According to r²SCAN+rVV10, the band of the twist of CH2 bonded to C and N (2 modes per cell) at the reacting site after the step O-H* + SiMe3(NEt2) → O-SiMe2(NEt2)* + CH4 on (101) surface of α-cristobalite SiO2 with 4.9 Q³ silanols/nm² (1.6 nm² cell) (remark: such values missed their lab check in r2SCAN+rVV10; the product may have lower forms) has a harmonic wavenumber (intensity-weighted mean) of 1337 cm-1. At the rev-vdW-DF2 level, the band of the rock of CH3 bonded to Si (the higher in wavenumber of 2 such; 3 modes per cell) at the reacting site after the step SiMe3(NMe2) → SiMe3* + NMe2* on pristine Cu(100) (1.0 nm² cell) (remark: such values missed their lab check in r2SCAN+rVV10; the product may have lower forms) shows a harmonic wavenumber (intensity-weighted mean) of 809 cm-1. At the r2SCAN level, Be on Ga's site next to Mn on Ga's site in wurtzite GaN (P63mc) (charge +1, Cs symmetry, local vibrational mode: the highest of 3 found about its light atoms, in a phonon gap) (remark: its lab check passed, but had no case like this) shows a harmonic wavenumber of 473 cm-1 and a harmonic wavenumber (¹⁵N in place of ¹⁴N at an N 1.74 Å from the defect's Be) of 468 cm-1. At the PBEsol level, a C_N-C_B pair in hexagonal boron nitride (at the measured lattice, charge 0, C2v symmetry, local vibrational mode: the only one, shared by the defect's C and C) (remark: may lie within the host's longitudinal optical band) shows a harmonic wavenumber of 1577 cm-1. According to PBEsol at r²SCAN's lattice, a Sc_Hf-C_O pair in hafnium zirconate (Pc) (polar orthorhombic phase, Hf and Zr in alternate (001) planes, charge -1, at a 3-fold site of O, C1 symmetry, local vibrational mode: the only one, mainly a stretch of O-C) (remark: its lab check passed, but had no case like this; may lie within the host's longitudinal optical band) has a harmonic wavenumber of 856 cm-1. According to r²SCAN+rVV10, the band of the O-H stretch of OH bonded to Si (3 modes per cell) at the reacting site before the step O-H* + SiMe3(NMe2) → O-SiMe3* + HNMe2 on Si0.5Ge0.5(100), dimers OH-terminated on Si and H-terminated on Ge, alternating sides along the row (1.2 nm² cell) (remark: one random arrangement of the alloy) has a harmonic wavenumber (intensity-weighted mean) of 3800 cm-1, an anharmonic wavenumber (Morse estimate) of 3611 cm-1 and a harmonic wavenumber with D in place of H of 2767 cm-1. At the r²SCAN+rVV10 level, the band of the symmetric C-H stretch of CH2 bonded to C and O (3 modes per cell) at the reacting site after the step O-H* + Si(OEt)4 → O-Si(OEt)3* + EtOH on amorphous InGaZnO4 with 6.9 OH per nm² (1.2 nm² cell) (remark: such values missed their lab check in r2SCAN+rVV10; one small patch, and a learned potential made the glass; the product may have lower forms) shows a harmonic wavenumber (intensity-weighted mean) of 3007 cm-1, an anharmonic wavenumber (Morse estimate) of 2875 cm-1 and a harmonic wavenumber with D in place of H of 2187 cm-1. At the r2SCAN level, a H_i-V_Ge pair in α-quartz germanium oxide (charge -1, C1 symmetry, local vibrational mode: the 5th highest of 5, mostly of atoms other than the defect's H and O, in a phonon gap) (remark: its lab check passed, but had no case like this) shows a harmonic wavenumber of 383 cm-1 and a harmonic wavenumber (¹⁸O in place of ¹⁶O at the defect's O) of 382 cm-1. According to RPBE at r²SCAN's lattice, a H_i-S_As pair in zinc blende gallium(III) arsenide (F-43m) (charge 0, C3v symmetry, local vibrational mode: the 3rd highest of 4, 2-fold degenerate) (remark: may lie within the host's longitudinal optical band) has a harmonic wavenumber (64-site cell, one k-point) of 299 cm-1. At the rev-vdW-DF2 level, the band of the antisymmetric Si-C stretch of CH3 bonded to Si (mixed with the rock of CH3 bonded to Si; 2 modes per cell) at the reacting site after the step O-H* + SiMe3(NMe2) → O-SiMe3* + HNMe2 on Y2O3(111) (bixbyite, hydroxylated, 3.1 bridging OH/nm²) (1.9 nm² cell) (remark: such values missed their lab check in r2SCAN+rVV10; the product may have lower forms) shows a harmonic wavenumber (intensity-weighted mean) of 653 cm-1. According to rev-vdW-DF2, the band of the Si-Si stretch of SiH3 bonded to Si (mixed with the Si-Si stretch of SiH2 bonded to two Si; motion of the slab's own bonds; one mode per cell) at the reacting site after the step Si2H6(g) → Si2H5* + H* (at two neighbouring top atoms (bare Si and bare Si)) on H-terminated Si(111) (apart from the reaction site) (1.2 nm² cell) (remark: the product may have lower forms; less sure, as it couples to atoms that were held) has a harmonic wavenumber of 384 cm-1. At the rev-vdW-DF2 level, the band of the bend of OH bonded to Hf and Zn (the higher in wavenumber of 2 such; one mode per cell) at the reacting site after the step O-H* + HfCl4 → O-HfCl3* + HCl on hydroxylated wurtzite ZnO(0001) (5.6 bridging OH/nm²) (1.1 nm² cell) (remark: such values missed their lab check in r2SCAN+rVV10; the slab has an unscreened polarization field; the product may have lower forms) shows a harmonic wavenumber of 1279 cm-1. At the PBEsol at r²SCAN's lattice level, C on P's site next to a vacancy of P in zinc-blende InP (F-43m) (charge 0, C1 symmetry, local vibrational mode: the highest of 3, mainly a stretch of In-C) shows a harmonic wavenumber (64-site cell, one k-point) of 561 cm-1. According to RPBE at r²SCAN's lattice, a H_i-C_Si pair in 3C-carborundum (3C polytype, charge +1, C3v symmetry, local vibrational mode: the highest of 4, mainly a stretch of C-H) has a harmonic wavenumber (90-site cell, one k-point) of 2950 cm-1. According to r²SCAN+rVV10, the band of the bend of CH bonded to two C and Ir (the 5th highest in wavenumber of 5 such; 3 modes per cell) at the reacting site before the step C5H5* + H* → CpH (earlier: CpH dissociates at a bond to H) on bare Ir(111) (1.0 nm² cell) (remark: such values missed their lab check in r2SCAN+rVV10) has a harmonic wavenumber (intensity-weighted mean) of 840 cm-1 and a harmonic wavenumber with D in place of H of 600 cm-1. According to r²SCAN+rVV10, a gain peak (mostly the C-H stretch of CH bonded to two C and Pt) in the infrared difference spectrum (after less before, reacting groups only, field normal to the surface, 20 cm-1 line width) of the step Pt(MeCp)Me3 → Pt(MeCp)Me2* + Me* on Ru(0001)-(2×2)-O (hcp hollow, 1/4 ML) (1.0 nm² cell) (remark: such values missed their lab check in r2SCAN+rVV10; the product may have lower forms) has a harmonic wavenumber of 3232 cm-1. At the PBEsol level, the band of the antisymmetric Mo-C stretch of C bonded to three Mo and O (mixed with the skeletal bend at C bonded to three Mo and O; one mode per cell) at the reacting site after the step Ru(dmbd)(CO)3 → Ru(dmbd)(CO)2* + CO* (dmbd = 2,3-dimethylbutadiene) on pristine Mo(110) (1.1 nm² cell) (remark: such values missed their lab check in r2SCAN+rVV10; the product may have lower forms) shows a harmonic wavenumber of 300 cm-1. According to rev-vdW-DF2, the band of the C-C stretch of CH bonded to two C and Ru (mixed with the bend of CH bonded to two C and Ru; C-C stretch of CH2 bonded to two C; the higher in wavenumber of 2 such; one mode per cell) at the reacting site after the step O-H* + Ru(EtCp)2 → O-Ru(EtCp)* + EtCpH on hydroxylated α-Al2O3(0001) surface with 15.3 bridging OH groups per nm² (1.4 nm² cell) (remark: such values missed their lab check in r2SCAN+rVV10; the product may have lower forms) has a harmonic wavenumber of 1435 cm-1. At the r²SCAN+rVV10 level, the band of the Hf-O stretch of OH bonded to three Hf (the lower in wavenumber of 2 such; one mode per cell) at the reacting site before the step O-H* + O-HfCl3* → (O)2HfCl2* + HCl (earlier: HfCl4 binds at O-H and loses Cl as HCl; one surface proton had also moved) on hydroxylated monoclinic HfO2(001), with 7.6 bridging OH per nm² (1.1 nm² cell) (remark: such values missed their lab check in r2SCAN+rVV10; less sure, as it couples to atoms that were held) shows a harmonic wavenumber of 413 cm-1 and a harmonic wavenumber with D in place of H of 384 cm-1. According to r2SCAN, a V_In-Si_Ga pair in CuAu-type InGaAs2 (In and Ga in alternate (001) planes (the real alloy is mostly random), charge 0, C1 symmetry, local vibrational mode: the 3rd highest of 3) (remark: a nearby empty level may soften the modes too much) has a harmonic wavenumber of 333 cm-1, a harmonic wavenumber (64-site cell, one k-point) of 330 cm-1 and a harmonic wavenumber (³⁰Si in place of ²⁸Si at the defect's Si) of 324 cm-1. According to HSE06 at r²SCAN's lattice, a H_i-Cl_Te pair in zinc blende cadmium(II) telluride (F-43m) (charge 0, Cs symmetry, local vibrational mode: the 2nd highest of 4, a bend or wag of H across its bonds to Cd and Cd) has a harmonic wavenumber (64-site cell, one k-point) of 595 cm-1. According to r2SCAN, La on Hf's site next to N on O's site in HfSiO4 (I41/amd) (charge 0, Cs symmetry, local vibrational mode: the only one, mainly a stretch of Si-N, in a phonon gap) (remark: its lab check passed, but had no case like this) has a harmonic wavenumber of 831 cm-1, a harmonic wavenumber (¹⁵N in place of ¹⁴N at the defect's N) of 810 cm-1 and a harmonic wavenumber (³⁰Si in place of ²⁸Si at a Si 1.76 Å from the defect's N) of 825 cm-1. According to RPBE at r²SCAN's lattice, a H_i-Ga_Mg pair in B1 magnesia (charge 0, C3v symmetry, local vibrational mode: the highest of 2, mainly a stretch of Ga-H) has a harmonic wavenumber of 2211 cm-1. According to r2SCAN, a H_i-Ga_Ge pair in diamond-cubic germanium (Fd-3m) (at the measured lattice, charge 0, Cs but nearly C3v symmetry, local vibrational mode: the 2nd highest of 3) (remark: less sure, as it changed much with one k-point) has a harmonic wavenumber of 321 cm-1.